Simulation summary

crystal  symmetry  theory  formation energy from the elements [eV/atom]
CrNiSi2  P21  r2SCAN  -0.3